With the learned potential PET-MAD, at its own relaxed structure and not DFT's, we obtain for trigonal RhPdPbSb (P3m1) a volume V after geometry optimisation with a machine-learned force field of 20.61 A^3/atom, a ML-potential energy of formation for structures optimised with the same potential of -0.354 eV per atom and a ML-potential decomposition energy (negative if stable, all structures relaxed with the same potential) of 47 meV/atom.
Calculations on rhombohedral Sn3RuMoO4 (R3m) (element: Sn) with r²SCAN, calibrated yield an isomer shift δ(¹¹⁹Sn) of 2.77 mm/s.
Calculations on B20 AuBe with r²SCAN, from the optical spectrum yield an intraband plasma frequency of 5.31 eV.
Calculations on hexagonal CsLaHg4 (P6/mmm) with DFT-r2SCAN yield a magnetic moment of 0.0 Bohr magnetons per atom.
Calculations on kalsilite (KAlSiO4) (P63) with r²SCAN+rVV10 yield a frequency of the lowest Γ-point optical mode of 58 1/cm and a highest zone-centre vibrational frequency including the LO shift of 1137 1/cm.
Calculations on NbW3 (Fm-3m) with PET-MAD, Reuss's bound at 300 K, on a structure that the potential relaxed and DFT didn't yield a Reuss-averaged bulk modulus BR at room temperature (ML potential) of 200.4 GPa.
Calculations on rhombohedral Ti4B4CN (R-3m) with DFT-r2SCAN yield a ΔHf of -1.2 eV per atom.
Calculations on hexagonal K6HgTeSe3 (P6_3mc) with r²SCAN+rVV10 yield a ΔHf of -1.2 eV per atom.
Calculations on tetragonal BaNb2O5 (I-4m2) with DFT-r2SCAN yield a magnetic moment of 0.0 Bohr magnetons per atom.
With DFT-r2SCAN, we obtain for LiNbO3-type ZnSnO3 a cell volume per atom of 11 A^3/atom.
With r²SCAN, from the optical spectrum, we obtain for cubic Cu7Sn (Fm-3m) an intraband plasma frequency of 6.50 eV.
Calculations on BaSrCu4Ga2 (R-3m) with r²SCAN+rVV10 yield a current spin polarisation (positive for majority spin) of 0.0 %, a root mean square Fermi velocity of 7.59 10⁵ m/s, a minimum plasma frequency over all directions of 2.16 eV, a resistivity–mean free path product of 14.5 10⁻¹⁶ Ω m², a ρλ along the best axis of 10.5 10⁻¹⁶ Ω m² and a ρ0λ along the worst transport axis of 56.9 10⁻¹⁶ Ω m².